First-principles data

ScZrCu in I4mm by DFT (r2SCAN) => spectral reflectance R(λ) at 450 nm 58 %, spectral reflectance R(λ) at 550 nm 60 %, spectral reflectance R(λ) at 633 nm 57 %, spectral reflectance R(λ) at 650 nm 56 %
tetragonal CrPd5Se in P4/mmm by DFT (r2SCAN) => formation energy -0.19 eV atom⁻¹
YScPdGa in Amm2 by DFT (r2SCAN) => mean Bader basin volume V_Bader of Y 16.3 Å^3, mean Bader basin volume V_Bader of Sc 12.9 Å^3, mean Bader basin volume V_Bader of Pd 28.5 Å^3, mean Bader basin volume V_Bader of Ga 26.8 Å^3
monoclinic Tl2Cu2US4 in C2/m by DFT (r2SCAN) => effective density of states at the valence band edge at 300 K 9.4e+19 cm⁻³, VB1–VB2 splitting in the spin channel of the VBM 0.43 eV, energy distance to the opposite-spin VBM 0.68 eV
orthorhombic BaSrSi4 in Pnma by DFT (r2SCAN) => 44 component of the elastic stiffness tensor in Voigt notation 21.0 GPa, 55 component of the elastic stiffness tensor in Voigt notation 26.9 GPa, 66 component of the elastic stiffness tensor in Voigt notation 23.8 GPa
hexagonal CuAuSb3 in P-6c2 by DFT (r2SCAN) => Cu 3d partial density of states at the Fermi level per eV per Cu atom 0.10, Au 5d partial density of states at the Fermi level per eV per Au atom 0.091, Sb 5s partial density of states at the Fermi level per eV per Sb atom 0.046, Sb 5p partial density of states at the Fermi level per eV per Sb atom 0.50
Mg2Zn3SeS4 in I-4m2 by DFT (r2SCAN) => ab-plane hole mass 1.2 m₀, hole effective mass along c 2.0 m₀
monoclinic Sr8Zn2Ga in C2/m by DFT (r2SCAN) => d ln M/d ln V 0.92, B 17.0 GPa